PF3/RuAl(110), Al/Ru-terminated surface, A = 1.01 nm²
functional: optB88-vdW//rev-vdW-DF2
remark: not checked against measurements
mean adsorption energy (per adsorbate, negative for favorable adsorption) at a surface density of 1.0 nm⁻²: -2.02 eV
mean adsorption energy (per adsorbate, negative for favorable adsorption) at a surface density of 2.0 nm⁻²: -2.07 eV
mean adsorption energy (per adsorbate, negative for favorable adsorption) at a surface density of 3.0 nm⁻²: -2.08 eV
mean adsorption energy (per adsorbate, negative for favorable adsorption) at a surface density of 3.9 nm⁻²: -2.08 eV
mean adsorption energy (per adsorbate, negative for favorable adsorption) at a surface density of 4.9 nm⁻²: -1.95 eV
mean adsorption energy (per adsorbate, negative for favorable adsorption) at a surface density of 5.9 nm⁻²: -1.71 eV

gas-phase dissociative electron attachment e⁻ + MoCpBr2 → MoCpBr⁻ + Br
functional: r²SCAN-D4//ωB97X-D3(BJ)
remark: not checked against measurements
thermodynamic energy threshold E_thr at 0 K: 2.71 eV

Rb2Au3Tl (Pmma, No. 51), relaxed using the r2SCAN functional, a the shortest axis and c the longest
functional: r²SCAN+SOC
a-axis ρ₀λ figure of merit in the constant-mean-free-path approximation: 96.0 ×10⁻¹⁶ Ω m²
resistivity–mean free path product for transport along b, constant-λ approximation: 137 ×10⁻¹⁶ Ω m²
resistivity–mean free path product for transport along c, constant-λ approximation: 147 ×10⁻¹⁶ Ω m²
ρ·λ (constant-MFP model, with ρ taken as 3/Tr σ): 122 ×10⁻¹⁶ Ω m²

amorphous silicon oxycarbide with 9% C and no H (modelled as Si42C10O64), reaction Si-O + HF → Si-F + H-O of one molecule with one Si-O bond, at one 1.7 Å bond picked for a low transition state, with the attacked Si bonded to 3 O and 1 C, and the leaving O to 2 Si at an angle of 125° to the bond
functional: rev-vdW-DF2 on r²SCAN+rVV10 geometries
remark: the same calculation in r2SCAN+rVV10 missed its lab check on reaction energies; the glass is a bond-switching model
product-state energy with the free molecule plus empty glass as the zero of energy (negative = more stable): -1.42 eV

amorphous HfO2 with 6.7 OH per 100 Å² of surface, reaction O-H* + HfCp2Cl2 → O-Hf(C5H5)2Cl* + HCl (HfCp2Cl2 = dichlorobis(cyclopentadienyl)hafnium) at a full inhibitor layer of (dimethylamino)trimethylsilane (bound by SiMe3(NMe2) + H* → SiC3H9* + C2H7N; 2.5 per nm²), less one molecule per cell,, supercell area of 1.19 nm²
functional: optB88-vdW//r²SCAN+rVV10
remark: not checked against measurements; one patch of a glass that a learned potential made
reaction energy from the separated reactants to the separated products: -0.12 eV

gas-phase negative-ion formation process TaS + e⁻ → S⁻ + Ta
functional: B2GP-PLYP-D3(BJ)//ωB97X-D3(BJ)
remark: not checked against measurements; includes a large, rough spin-orbit shift; a ground state's spin is unsure; an atom's spin-orbit lowering may be too small
thermodynamic energy threshold E_thr at 0 K: 3.56 eV

amorphous Si3N4 with 4.3 NH2 and 4.3 NH per 100 Å² of surface, reaction CF3C2H4SH → C3H4F3S* + H* (by S-H scission, opening one of the surface's Si-N bonds), 1.16 nm² slab cell, gas phase at 10 Pa
functional: transition-state theory on optB88-vdW//r²SCAN+rVV10
remark: r2SCAN+rVV10 missed its lab check on sticking probabilities; its edge-sharing tetrahedra may be unusually reactive; one patch of a glass that a learned potential made; the product can fall back, so it assumes a further step that takes 1 s; the slab has a lower form; with estimated vibrations
common logarithm of the net per-site reaction rate in s⁻¹ at 150 °C, competition from other reactions ignored: -8.4
common logarithm of the net per-site reaction rate in s⁻¹ at 250 °C, competition from other reactions ignored: -9.6
common logarithm of the net per-site reaction rate in s⁻¹ at 350 °C, competition from other reactions ignored: -10.5
common logarithm of the net per-site reaction rate in s⁻¹ at 450 °C, competition from other reactions ignored: -11.1

Au2PbP2 (Cmcm, No. 63), r2SCAN-relaxed structure, a < c < b
functional: HSE06 + Boltzmann transport with a constant mean free path
remark: not checked against measurements
orbital contribution to the transverse MR ratio (3-axis avg., B·λ = 100 T·nm): 1.7 %
orbital contribution to the transverse MR ratio (3-axis avg., B·λ = 1000 T·nm): 39 %
longitudinal orbital MR (three-axis average, field × mean free path = 100 T nm): 0.66 %
longitudinal orbital MR (three-axis average, field × mean free path = 1000 T nm): 12 %

gas-phase ion-pair formation e⁻ + InBr3(NCMe) → InBr2(NCMe)⁺ + Br⁻ + e⁻, NCMe: acetonitrile
functional: B2GP-PLYP-D3(BJ)//ωB97X-D3(BJ)
remark: not checked against measurements
thermodynamic energy threshold E_thr at 0 K: 6.69 eV

elementary step AlHCl2* + * → AlCl2* + H* on Al3Ta(110) with Al termination
functional: r²SCAN+rVV10//rev-vdW-DF2
remark: the same calculation in rev-vdW-DF2 missed its lab check; the top lies below the separated reactants or products
activation energy from the adsorbed reactant: 0.60 eV
transition-state energy referenced to the vapour-phase reactant: -1.79 eV

Rh(cod)Cp adsorbed on Rh(111) precovered with 7.6 O per nm², 1.57 nm² cell, cod: 1,5-cyclooctadiene
functional: optB88-vdW//rev-vdW-DF2
remark: the same calculation in rev-vdW-DF2 missed its lab check on clean surfaces; the search may have missed a lower arrangement of the layer
formation energy (against Rh(cod)Cp(g)): -1.46 eV
change in adsorbate binding energy from the clean surface (positive = weakened, negative = strengthened): 0.04 eV

BMe3 adsorbed on Si(100)-(2×1), with one H on each dimer atom, intact molecule, surface coverage 0.85 nm^-2
functional: HSE06-D3//r²SCAN+rVV10
remark: not checked against measurements
binding energy to the surface (negative if bound): -0.36 eV

low-density a-InGaZnO4 (ρ = 4.75 g/cm³), Zn atom (neighbours O at 1.84, 1.90 and 1.95 Å; nearest metal In at 2.89 Å; 2.28 Å from the defect) at an O vacancy (charge +2; the missing O was bonded to 1 In, 1 Ga and 1 Zn; nearest metals Zn at 2.3 Å, In at 3.3 Å, Ga at 3.3 Å and In at 3.6 Å)
functional: LAK on r²SCAN geometries
remark: such values missed their lab check; a learned potential made the glass
⁶⁷Zn quadrupolar coupling constant C_Q: 53.1 MHz
quadrupolar asymmetry parameter η_Q: 0.42

clean monoclinic ZrO2(-111), ordered monolayer of the carboxylic acid C5H10O2 (R-COOH → RCOO* + H*, R = butyl, H* on a surface anion), molecules packed at 2.25 per nm², 1 to a cell
functional: rev-vdW-DF2
remark: this kind of calculation missed its lab check
height of the monolayer's topmost atom above that of the uncoated surface, excluding hydrogen atoms: 3.2 angstrom

gas-phase reaction Hf(N(CH3)2)3Cp + cyclo[CH2SiH2CH2SiH2] → Hf(CH2SiH2CH2SiH2N(CH3)2)(N(CH3)2)2Cp, second reactant: a molecular model of a carbosilane ring of two Si; surface modeled: a low-k organosilicate
functional: r²SCAN-D4//ωB97X-D3(BJ)
remark: not checked against measurements
ΔH_r(T = 298 K): -63.1 kJ/mol

an interstitial O2 molecule in amorphous In-Ga oxide (In:Ga = 2:1), at a site beside a void where it rests at charge 0 as a triplet O2 molecule, with O bonded to In at 2.62 Å, and O bonded to no metal
functional: HISS
remark: a learned potential made the glass; not checked against measurements, and a related check on crystals missed; one site in one model
effective electron correlation energy (U): 0.40 eV